HSE predicts that In3Al3P2Sb4 (P3m1, No. 156) has a calculated electronic gap between occupied and empty levels of 0.065 eV.
GGA-PBE predicts that neutral silicon on the germanium site (site 5 of 8) in SnSi3Ge4 (P3m1, No. 156) (48-atom simulation cell) has a calculated electronic gap between occupied and empty levels of 0.000 eV.
PBE+D3(BJ) gives a neutral sulfur vacancy (next to 3 Ti) in ZrTiS2Se2 (P3m1, No. 156) ((0001)-oriented, in-plane biaxial strain of -3%, supercell size 24 atoms) (remark: doubtful: the moment doesn't fit the electron count, so bands are partly filled on this k-mesh) a calculated electronic gap between occupied and empty levels of 0.000 eV.
HSE03 predicts that a two-dimensional (2D) nanosheet of C (at an in-plane biaxial strain of +3.2%) has a calculated electronic gap between occupied and empty levels of 0.000 eV.
GGA-PBEsol gives C substituting for N (next to 3 Al and 1 In) in In2GaAl3N6 (Cm) (1 in 18) (remark: doubtful) a calculated electronic gap between occupied and empty levels of 0.068 eV.
WC predicts that MgHg2STe2 (P3m1) has a calculated electronic gap between occupied and empty levels of 0.000 eV.
DFT-LDA predicts that a neutral silicon vacancy in Ge7Si (R3m, No. 160) (32-atom simulation cell) has a calculated electronic gap between occupied and empty levels of 0.000 eV.
GGA-PBEsol gives a nitrogen substitutional on carbon (site 3 of 6) in SnSi5C6 (P3m1, No. 156) (dopant: N, 16.7%) a calculated electronic gap between occupied and empty levels of 0.000 eV.
GGA-PBE predicts that a neutral Ta vacancy (site 1 of 2) in TaNbP2 (Cm) (24-atom cell) has a calculated electronic gap between occupied and empty levels of 0.000 eV.
HSEsol gives a neutral zinc vacancy (site 2 of 2) in MgCd2Zn3O6 (C222, No. 21) (24-atom simulation cell) a calculated electronic gap between occupied and empty levels of 1.063 eV, a M_tot per cell of 2 Bohr magnetons and a largest on-site spin moment of 0.445 Bohr magnetons.
DFT-LDA gives a neutral silicon vacancy (site 1 of 3) in Ge3Si (Cm, No. 8) (36-atom simulation cell) a calculated electronic gap between occupied and empty levels of 0.000 eV.
GGA-PBE predicts that InAlO2 (P63/mmc) has a calculated electronic gap between occupied and empty levels of 0.000 eV.
DFT-LDA predicts that an indium substitutional on molybdenum (next to 2 S and 4 Te) in Mo2SSeTe2 (Cm, No. 8) (dopant: In, 25%) has a calculated electronic gap between occupied and empty levels of 0.000 eV.
GGA-PBEsol gives a neutral Mg vacancy in Na2MgSn (P63/mmc) (under +1.5% of biaxial strain in the (0001) plane, 32-atom cell) a calculated electronic gap between occupied and empty levels of 0.000 eV.
GGA-PBE gives an aluminum substitutional on silicon (site 2 of 4) in GeSi4 (R-3m, No. 166) (substitution level 1/24) a calculated electronic gap between occupied and empty levels of 0.000 eV.
optB88-vdW gives a zinc substitutional on gallium in CuAu-I ordered InGaAs2 (P-4m2, No. 115) (substitution level 1/8) a calculated electronic gap between occupied and empty levels of 0.000 eV.
GGA-PBE gives In substituting for Mg in Mg3ZnS4 (Pm-3m) (8.33% In) a calculated electronic gap between occupied and empty levels of 0.000 eV.
HSE predicts that an aluminum substitutional on molybdenum (site 4 of 4) in Mo2S2SeTe (P3m1, No. 156) (substitution level 1/12) has a calculated electronic gap between occupied and empty levels of 0.000 eV.
DFT-LDA gives a phosphorus substitutional on tellurium (3-fold site) in SnSb2Te4 (R-3m, No. 166) (dopant: P, 25%) a calculated electronic gap between occupied and empty levels of 0.000 eV.
GGA-PBE predicts that a carbon substitutional on nitrogen (site 6 of 6) in YAlN2 (P3m1, No. 156) (dopant: C, 16.7%) has a calculated electronic gap between occupied and empty levels of 0.000 eV.
GGA-PBE predicts that Ga substituting for Pt in Cs2PtI6 (Fm-3m) (1 in 4) has a calculated electronic gap between occupied and empty levels of 0.000 eV.
DFT-LDA gives a sheet of GeSSe (under -1% of biaxial strain in its plane) a calculated electronic gap between occupied and empty levels of 0.000 eV.
HSE06@PBE predicts that a neutral Ge vacancy in α-quartz GeO2 (P3121) (27-atom cell) has a calculated electronic gap between occupied and empty levels of 2.115 eV, a M_tot per cell of 4 Bohr magnetons and a largest on-site spin moment of 0.615 Bohr magnetons.
PBE+D3 predicts that In2Ga4Sb3As3 (P3m1, No. 156) has a calculated electronic gap between occupied and empty levels of 0.000 eV.
GGA-PBEsol predicts that an indium substitutional on silicon (site 2 of 3) in GeSi3 (Pmm2, No. 25) (+1% equibiaxial strain in (100) ∥ cubic {110}, replacing 1 in every 24) has a calculated electronic gap between occupied and empty levels of 0.000 eV.
HSE gives Sn3PbSe4 (Pm-3m, No. 221) a calculated electronic gap between occupied and empty levels of 0.000 eV.
GFN1-xTB (tight binding) gives Ge6Si (C2/m, No. 12) a calculated electronic gap between occupied and empty levels of 0.082 eV.
GGA-PBE predicts that a neutral antimony vacancy (next to 4 In) in In3Ga2As3Sb2 (Cm, No. 8) (30-atom simulation cell) (remark: doubtful: the moment doesn't fit the electron count, so bands are partly filled on this k-mesh) has a calculated electronic gap between occupied and empty levels of 0.000 eV.
r2SCAN+rVV10 gives WCrS2Se2 (P3m1, No. 156) a calculated electronic gap between occupied and empty levels of 0.082 eV.
rSCAN predicts that a neutral Se vacancy (site 2 of 2) in Pb5S2Se3 (C2/m) (30-atom cell) has a calculated electronic gap between occupied and empty levels of 0.384 eV.
HSE gives a neutral P vacancy (site 2 of 3) in a sheet of As4P3Br3 (30-atom cell) a calculated electronic gap between occupied and empty levels of 0.778 eV, a M_tot per cell of 1 Bohr magnetons and a largest on-site spin moment of 0.190 Bohr magnetons.
HSE gives Sn2Ge7Si3 (P3m1, No. 156) (remark: doubtful: the step to a band edge, which was taken from another method's bands, may not hold here) a calculated electronic gap between occupied and empty levels of 0.000 eV.